Computed values

* amorphous Sn79In21 oxide: r²SCAN+rVV10 (remark: a learned potential made the glass; this method failed its lab check; its conductivities tend to be low) κ$_{AF}$(100 K) 0.437 W/m-K, κ$_{AF}$(150 K) 0.584 W/m-K, κ$_{AF}$(200 K) 0.687 W/m-K, κ$_{AF}$(250 K) 0.760 W/m-K, κ$_{AF}$(400 K) 0.875 W/m-K, κ$_{AF}$(500 K) 0.910 W/m-K
* amorphous Al60Si25Sc15 oxynitride with 50% N: r²SCAN+rVV10 (remark: a learned potential made the glass) harmonic c$_V$ at 100 K 0.206 J g⁻¹ K⁻¹, harmonic c$_V$ at 150 K 0.368 J g⁻¹ K⁻¹, harmonic c$_V$ at 200 K 0.514 J g⁻¹ K⁻¹, harmonic c$_V$ at 250 K 0.634 J g⁻¹ K⁻¹, harmonic c$_V$ at room temperature 0.731 J g⁻¹ K⁻¹, harmonic c$_V$ at 400 K 0.868 J g⁻¹ K⁻¹